According to transition-state theory on optB88-vdW//r2SCAN+rVV10, the reaction Mo(NMe2)3* + H2 → MoH(NMe2)2* + HNMe2 (with further changes of bonds) on hydroxylated monoclinic ZrO2(-111), with 4.5 bridging OH per nm², carrying the product of O-H* + Mo(NMe2)4 → O-Mo(NMe2)3* + HNMe2 (cell footprint 1.33 nm², gas pressure set to 10 Pa) (remark: not checked against measurements; a barrierless path may exist; a structure isn't fully relaxed; the precursor's own reaction is doubtful) has a log kb (base 10, backward reaction, s⁻¹) at 250 °C of 7.5.

At the r2SCAN+rVV10 level, the reaction O-H* + RuCp2 → O-Ru(C5H5)* + CpH (RuCp2 = bis(cyclopentadienyl)ruthenium) on Si(100)-(2×1), with one OH and one H on each dimer, and every OH on the same side of the row (1.18 nm² cell) shows a r(Ru–O) for the bond formed, product structure of 1.88 Å.

According to transition-state theory on HSE06-D3(BJ)//r2SCAN+rVV10, the reaction [C4H12NSi]* + CoCp(CO)2 → [C4H12NSi]Co(C5H5)(CO)* + CO (CoCp(CO)2 = dicarbonyl(cyclopentadienyl)cobalt) at a full inhibitor layer of bis(dimethylamino)dimethylsilane (bound by SiMe2(NMe2)2 + H* → SiC4H12N* + C2H7N; 2.1 per nm²) on a-SiO₂ (4.1 OH/nm²) (cell footprint 1.45 nm², gas pressure set to 10 Pa) (remark: not checked against measurements; its electronic state is in doubt; one patch of a glass that a learned potential made; the slab has a lower form; with estimated vibrations) has a log10(net TOF / s⁻¹) at 150 °C, without competing reactions of -17.8, a log10(net TOF / s⁻¹) at 250 °C, without competing reactions of -14.4 and a log10(net TOF / s⁻¹) at 350 °C, without competing reactions of -12.2.

At the rev-vdW-DF2//r2SCAN+rVV10 level, the reaction Si-H* + Hf(NMe2)4 → Si-NMe2* + HfH(NMe2)3 (Hf(NMe2)4 = tetrakis(dimethylamido)hafnium) on β-Si₃N₄(0001) functionalized with Si-H (6.0 nm⁻²) and NH (6.0 nm⁻²) (simulation cell cross-section 1.50 nm²) (remark: not checked against measurements) shows a reaction energy to the adsorbed products, relative to the separated reactants of 0.16 eV, a ΔE_rxn (separated reactants → separated products) of 0.35 eV and an E_des of the gaseous product of 0.19 eV.

At the r2SCAN+rVV10 level, MoCl5 adsorbed on a full inhibitor layer of butanethiol (bound by BuSH → C4H9S* + ½ H2; 6.1 per nm²) on bare (110) face of tungsten (simulation cell cross-section 1.48 nm²) (remark: the adsorbed precursor is ionized, so this holds only at about one per cell) shows a minimum interatomic distance between Cl of the adsorbed molecule and H of the inhibitor layer of 2.74 Å, a height of the precursor Mo atom above the topmost heavy atom of the undisturbed layer of 3.4 Å and a net Bader charge on the adsorbed molecule of -0.66 e.

According to transition-state theory on r2SCAN+rVV10, the reaction CHO2* + H2O → HCOOH + OH* at a full inhibitor layer of HCOOH (bound by HCOOH + OH* → CHO2* + H2O; 6.7 per nm²) on a-HfO₂ (6.7 OH/nm²) (cell footprint 1.19 nm², gas pressure set to 10 Pa) (remark: this method missed its lab check on layers' densities and losses; a higher saddle may lie on the way; an unconfirmed saddle; one patch of a glass that a learned potential made; the loss may only thin the layer; with estimated vibrations) has a log10(net TOF / s⁻¹) at 150 °C, without competing reactions of -3.1, a log10(net TOF / s⁻¹) at 250 °C, without competing reactions of -1.9, a log10(net TOF / s⁻¹) at 350 °C, without competing reactions of -1.1 and a log10(net TOF / s⁻¹) at 450 °C, without competing reactions of -0.4.

According to transition-state theory on optB88-vdW//r2SCAN+rVV10, the reaction HfCp2Cl2 → Hf(C5H5)2Cl* + Cl* (HfCp2Cl2 = dichlorobis(cyclopentadienyl)hafnium) on bare cubic TaN(100), distorted (cell footprint 1.54 nm², gas pressure set to 10 Pa) (remark: r2SCAN+rVV10 missed its lab check on sticking probabilities; a structure isn't fully relaxed; its electronic state is in doubt; the ideal slab's distortion is peculiar to this cell) has an Arrhenius Ea of the reaction from the adsorbed state at 250 °C of 0.31 eV, a log10 of the surface reaction rate constant relative to the adsorbed state, k in s⁻¹, T = 250 °C of 9.6, a log kb (base 10, backward reaction, s⁻¹) at 250 °C of 7.9 and a log10 of the forward rate per site in s⁻¹ at 250 °C, ignoring the reverse reaction of 4.1.

According to r2SCAN+rVV10, the reaction MoO2Cl2 → MoO2Cl2* (in which the surface's Ge-Si bond parts) on (2×1)-reconstructed Si₀.₅Ge₀.₅(100) with each dimer atom capped by one H (simulation cell cross-section 1.22 nm²) (remark: one random arrangement of the alloy) has a dTS(O–Si) of the bond formed in the reaction of 1.74 Å, a Ge–Si separation at the saddle point for the bond that breaks of 2.68 Å and a TS imaginary frequency (lower bound) of 112 cm-1.

According to transition-state theory on r2SCAN+rVV10, the reaction O-[C6H11]* + Hf(NMe2)4 → O-Hf(NMe2)3* + [C6H11]NMe2 (Hf(NMe2)4 = tetrakis(dimethylamido)hafnium) at a full inhibitor layer of 3-hexyne (bound by hexyne + H* → C6H11*; 3.1 per nm²) on H/O/TiN(111) with a full O layer on the next-layer N sites and an H:O ratio of 1:3, H sitting on O (cell footprint 1.62 nm², gas pressure set to 10 Pa) (remark: not checked against measurements; from a constrained structure, not a true saddle; other bonds change too; with estimated vibrations) has a log10(ν / s⁻¹) of the reaction out of the adsorbed state at 250 °C of 9.9 and a log10 of the surface reaction rate constant relative to the adsorbed state, k in s⁻¹, T = 250 °C of -48.9.

At the r2SCAN+rVV10 level, the reaction Ru(EtCp)2 → C14H17Ru* + H* (by C-H scission; Ru(EtCp)2 = bis(ethylcyclopentadienyl)ruthenium) at a full inhibitor layer of 1-hexene (bound by BuCHCH2 → C6H11* + ½ H2; 4.4 per nm²), less one molecule per cell, on bare (0001) face of ruthenium (simulation cell cross-section 1.57 nm²) (remark: not checked against measurements) shows a reaction energy to the adsorbed products, relative to the separated reactants of -1.03 eV.

According to transition-state theory on r2SCAN+rVV10, AlCl3 adsorbed on bare (110) face of molybdenum (simulation cell cross-section 1.12 nm²) has an Arrhenius activation energy of molecular desorption at 250 °C of 2.79 eV, a log10 of the attempt frequency for molecular desorption in s⁻¹ at 250 °C of 16.3, a log10 of the rate constant for non-dissociative desorption in s⁻¹ at 150 °C of -16.9, a log10 of the rate constant for non-dissociative desorption in s⁻¹ at 250 °C of -10.5, a log10 of the rate constant for non-dissociative desorption in s⁻¹ at 350 °C of -6.3 and a log10 of the rate constant for non-dissociative desorption in s⁻¹ at 450 °C of -3.2.

According to transition-state theory on r2SCAN+rVV10, the reaction MoCl5 → MoCl4* + Cl* at a full inhibitor layer of aniline (bound by aniline + OH* → C6H6N* + H2O; 4.9 per nm²), less one molecule per cell, on hydroxylated wurtzite ZnO(0001), with 5.6 bridging OH per nm² (1.44 nm² cell, gas at 10 Pa) (remark: not checked against measurements; from a constrained structure, not a true saddle; in the adsorbed product the ligand only bridges to the surface; other bonds change too; the inhibitors move aside, over an unknown barrier; the polar slab has an unscreened field; the top may be a constrained point on the way into the layer; the top of the way in, as none of the reaction's own was located; with estimated vibrations) has a log kb (base 10, backward reaction, s⁻¹) at 400 °C of 8.8.

At the optB88-vdW//r2SCAN+rVV10 level, the reaction HfCl4 → HfCl3* + Cl* at a full inhibitor layer of isopropanol (bound by iPrOH → C3H7O* + ½ H2; 3.4 per nm²), less one molecule per cell, on bare (111) face of copper (simulation cell cross-section 1.48 nm²) (remark: not checked against measurements) shows a reaction energy to the adsorbed products, relative to the separated reactants of -0.67 eV.

According to transition-state theory on HSE06-D3(BJ)//r2SCAN+rVV10, the reaction [C2H3O2]* + MoO2Cl2 → Cl* + [C2H3O2]MoO2Cl* at a full inhibitor layer of acetic acid (bound by AcOH + OH* → C2H3O2* + H2O; 4.1 per nm²) on native oxide of molybdenum, modeled as amorphous MoO₃ with 4.1 OH per nm² (cell footprint 1.46 nm², gas pressure set to 10 Pa) (remark: not checked against measurements; a structure isn't fully relaxed; from a constrained structure, not a true saddle; one patch of a glass that a learned potential made; the reference layer relaxed to a lower form; with estimated vibrations) has an Arrhenius Ea of the reaction from the adsorbed state at 400 °C of 1.06 eV, a log10 of the surface reaction rate constant relative to the adsorbed state, k in s⁻¹, T = 400 °C of 5.3, a log kb (base 10, backward reaction, s⁻¹) at 400 °C of 4.9 and a log10 of the forward rate per site in s⁻¹ at 400 °C, ignoring the reverse reaction of -3.2.

At the optB88-vdW//r2SCAN+rVV10 level, the reaction HfCp(NMe2)3 → Hf(C5H5)(NMe2)2* + NMe2* (with further changes of bonds; HfCp(NMe2)3 = (cyclopentadienyl)tris(dimethylamido)hafnium) on clean NiSi(010) facet (space group No. 62 in the Pnma setting, shortest lattice vector b) (simulation cell cross-section 1.13 nm²) (remark: r2SCAN+rVV10 missed its lab check on barriers; crowded by its periodic images; the slab has a lower form) shows an activation barrier from the adsorbed state of 0.13 eV and a transition-state energy referenced to the reactants at infinite separation of -1.74 eV.

According to transition-state theory on optB88-vdW//r2SCAN+rVV10, the reaction MoOCl3* + H2 → MoHOCl2* + HCl on a-WO₃ (4.1 OH nm⁻²), modelling the native oxide of tungsten, bearing the surface product of O-H* + MoOCl₄ → O-MoOCl₃* + HCl (cell footprint 1.46 nm², gas pressure set to 10 Pa) (remark: not checked against measurements; one patch of a glass that a learned potential made; the precursor's own reaction is doubtful; the reference surface relaxed to a lower form) has an Arrhenius Ea of the reaction from the adsorbed state at 250 °C of 1.42 eV, a log10 of the surface reaction rate constant relative to the adsorbed state, k in s⁻¹, T = 250 °C of -3.4, a log kb (base 10, backward reaction, s⁻¹) at 250 °C of 7.2, a −kB d ln k_des/d(1/T) of the gaseous product at 250 °C of 0.30 eV, a log10[k_des(product) (s⁻¹)] at 250 °C of 11.6 and a log10 of the probability of reaction per gas-surface collision at 250 °C of -15.9.